Task: estimate the DFT-PBEsol result for an ordered Ta$_{0.5}$Nb$_{0.5}$N(10$\bar{1}$0) slab [P$\bar{3}$m1] (film thickness 10.0 Å).
Answer: WF 4.3 eV

Q: What does PBE+U give for a freestanding sheet of copper tin oxide CuSnO$_{2}$ [P4mm] (2 monolayers) (remark: doubtful)?
A: The WF is 4.9 eV.

Task: estimate the DFT (LDA) result for a sheet of Zr2VSe6.
Answer: WF 5.8 eV

Q: What does DFT-PBEsol give for an α-WSi$_{2}$(001) slab (film thickness 11.7 Å)?
A: The WF is 4.5 eV.
In the lab, WSi2 (I4/mmm) shows a work function of 4.7 eV (300 K).

Q: What does revPBE+SOC give for the (110) face of tantalum vanadium carbide TaVC$_{2}$ [P4/mmm] (film thickness 4.3 Å)?
A: The WF is 3.3 eV.

Q: What does DFT-PBE give for a MnP-type PdSi(100) slab (film thickness 5.6 Å)?
A: The WF is 4.9 eV.

Q: What does DFT-r2SCAN give for a V$_{2}$CAs MAX phase(11$\bar{2}$0) slab (film thickness 6.1 Å)?
A: The WF is 4.6 eV.

Q: What does DFT-PBE give for a B2 MgAu(110) slab (film thickness 4.6 Å)?
A: The WF is 3.6 eV.

Task: estimate the DFT-PBE result for the (10-10) surface of delafossite CuInO2 [R-3m] (5.7 Å film).
Answer: WF 5.5 eV

Q: What does DFT-PBE give for the (010) face of copper indium telluride CuInTe$_{2}$ [C2/m] (film thickness 8.3 Å)?
A: The WF is 4.8 eV.

Task: estimate the DFT-PBEsol result for the (101) face of cobalt nickel silicide Co$_{2}$NiSi$_{6}$ [I4/mmm] (film thickness 3.7 Å).
Answer: WF 4.7 eV

Task: estimate the DFT-PBEsol result for the (111) surface of NiSi2 [Fm-3m] (18.7 Å film).
Answer: WF 4.6 eV
In the lab, NiSi2 (Fm-3m) shows a work function of 5.03 eV.

Q: What does r2SCAN+rVV10 give for a FeB-type HfSi(100) slab (film thickness 13.8 Å)?
A: The WF is 2.8 eV.

Q: What does DFT-PBE give for the (001) surface of B20 PtAl [P213] (4.9 Å film)?
A: The WF is 4.7 eV.

Task: estimate the DFT-PBEsol result for an ordered NiGe$_{0.5}$Si$_{0.5}$(010) slab [P2$_{1}$/m] (film thickness 6.7 Å).
Answer: WF 4.7 eV

Q: What does DFT-r2SCAN give for a GeSi$_{2}$C$_{2}$Sn(100) slab [Imm2] (film thickness 7.8 Å)?
A: The WF is 4.8 eV.

Q: What does DFT-PBEsol give for an ordered Zr$_{0.6}$Ti$_{0.4}$N(100) slab [C2/m] (film thickness 3.5 Å)?
A: The WF is 3.3 eV.

Task: estimate the r2SCAN+D3(BJ) result for a sheet of TaMo3Se8 [Cm] (1 layer).
Answer: WF 5.5 eV

Q: What does DFT-PBE give for the (100) face of Mg$_{4}$PdZn intermetallic [C2/m] (film thickness 10.0 Å)?
A: The WF is 3.4 eV.

Q: What does DFT-PBE give for a Si$_{2}$CGe(11$\bar{2}$0) slab [P3m1] (film thickness 8.6 Å)?
A: The WF is 4.2 eV.

Task: estimate the DFT-PBEsol result for a (110) slab of IrCoAl$_{2}$ intermetallic (~8 Å thick).
Answer: WF 5.0 eV

Task: estimate the DFT-PBEsol result for the (100) face of rhenium germanide ReGe$_{2}$ [C2/m] (film thickness 16.0 Å).
Answer: WF 4.7 eV

Q: What does DFT (LDA) give for the (11$\bar{2}$0) face of FePd intermetallic [R$\bar{3}$m] (film thickness 6.8 Å)?
A: The WF is 4.5 eV.

Q: What does DFT-r2SCAN give for the (010) face of iron nickel boride FeNiB$_{2}$ [Pmc2$_{1}$] (film thickness 3.9 Å)?
A: The WF is 5.1 eV.